First-principles data

We ran r2SCAN+rVV10 on InSr2I4Br in I4/mcm and found that its formation energy from the elements is -1.64 eV per atom.

When Zn3CuRhCa in P-6m2 is calculated with r²SCAN, the formation energy from the elements is -0.38 eV per atom.

We ran r2SCAN+rVV10 on Cd2SbP2I in C2/c and found that its formation energy from the elements is -0.28 eV per atom.

When Ni2Zr3Sc in Cmmm is calculated with r²SCAN, the formation energy from the elements is -0.29 eV per atom.

When W3RbO9 in P6/mmm is calculated with r²SCAN, the formation energy from the elements is -2.38 eV per atom.

We ran r²SCAN on Co2ScB2C in I4/mmm and found that its formation energy from the elements is -0.42 eV per atom.

When NiScLu2C4 in Immm is calculated with r²SCAN, the formation energy from the elements is -0.46 eV per atom.

We ran r²SCAN on MnTlTe2 in I-4m2 and found that its formation energy from the elements is -0.35 eV per atom.

We ran r2SCAN+rVV10 on Li2AgB2 in R-3m and found that its formation energy from the elements is -0.15 eV per atom.

We ran r2SCAN+rVV10 on PdRb3C2F in P4/mmm and found that its formation energy from the elements is -0.78 eV per atom.

When Pt2B in P-3m1 is calculated with GGA-PBE, the formation energy from the elements is -0.16 eV per atom.

When NaLaO2 (sodium lanthanum oxide) in I41/amd is calculated with r2SCAN+rVV10, the formation energy from the elements is -2.92 eV per atom.

When Cd3NaSbO6 in R-3c is calculated with r²SCAN, the formation energy from the elements is -1.42 eV per atom.

When Bi2AuPd in P-3m1 is calculated with r²SCAN, the formation energy from the elements is -0.18 eV per atom.

When Ir2Tc in Cmcm is calculated with r²SCAN, the formation energy from the elements is -0.25 eV per atom.

When BaBC7 in P-6m2 is calculated with r²SCAN, the formation energy from the elements is -0.18 eV per atom.

We ran r²SCAN on Rh5Sc3Pr4O18 in P21/c and found that its formation energy from the elements is -2.54 eV per atom.

We ran r2SCAN+rVV10 on PbHfSe3 in Pnma and found that its formation energy from the elements is -1.18 eV per atom.

We ran r²SCAN on K6BaS4 in P42/nmc and found that its formation energy from the elements is -1.43 eV per atom.

When CdKSb in P63/mmc is calculated with r2SCAN+rVV10, the formation energy from the elements is -0.49 eV per atom.

When Nb3KO7 in Pmmm is calculated with GGA-PBEsol, the formation energy from the elements is -2.58 eV per atom.

When W2AlLi3O9 in P3c1 is calculated with r²SCAN, the formation energy from the elements is -2.54 eV per atom.

When Al2Ir3La in P6/mmm is calculated with GGA-PBE, the formation energy from the elements is -0.83 eV per atom.

When UBaNa2OS4 in Imm2 is calculated with r²SCAN, the formation energy from the elements is -1.88 eV per atom.

When Zr2GeSiTe2 in P-4m2 is calculated with r2SCAN+rVV10, the formation energy from the elements is -0.91 eV per atom.

When VWO6H in P1 is calculated with r²SCAN, the formation energy from the elements is -2.12 eV per atom.

When Cs2MgC2O6 in R-3m is calculated with r²SCAN, the formation energy from the elements is -1.98 eV per atom.

When Li2GeI4 in Pnma is calculated with r²SCAN, the formation energy from the elements is -0.89 eV per atom.

When Al2SiO5 in Pnnm (NSP calculation) is calculated with r2SCAN+rVV10, the formation energy from the elements is -3.25 eV per atom. In experiments on Al2SiO5 (andalusite, Pnnm), the formation enthalpy is -2576.8 kJ/mol, or -3.3383 eV/atom (298.15 K).

When InBiSe in R-3m is calculated with r²SCAN, the formation energy from the elements is -0.42 eV per atom.

When Ca3Bi2 (tricalcium dibismuthide) in P-3m1 is calculated with r²SCAN, the formation energy from the elements is -1.04 eV per atom. Experimentally, it has a formation enthalpy of -448 kJ/mol (La2O3 type (D5_2), 298 K).

When WO3 (tungstic oxide) in P212121 is calculated with r²SCAN, the formation energy from the elements is -2.29 eV per atom. Measurements on WO3 (P21/c) find a formation enthalpy of -195.7 kcal/mol (298 K).